Computed values

| Compound | Space group | Case | Functional | Remark | Result | measured |
|---|---|---|---|---|---|---|
| tetragonal zinc orthotitanate | - | silicon dopant on a zinc site (Si_Zn) (6-fold site), on 1 of 8 sublattice sites | DD-RSH-CAM | doubtful: a hybrid seldom loses a moment, so this one has probably kept a false state from its start | calculated largest spacing between adjacent energy levels near the Fermi level 3.000 eV; calculated E_LUMO − E_HOMO 3.000 eV; net magnetic moment of the simulation cell (spin only) 0.000 μ_B; largest single-site spin moment (m_max) 0.754 μ_B | undoped Zn2TiO4 (cubic inverse spinel, Fd-3m): optical gap 3.56 eV (direct Tauc plot, phase assigned within multiphase powder, diffuse reflectance Tauc plot) |
| Heusler FeCo2Ge | Fm-3m | silicon dopant on a germanium site (Si_Ge), on 1 of 8 sublattice sites | SevenNet-l3i5 (machine-learned potential) | - | substitutional energy -0.72 eV | - |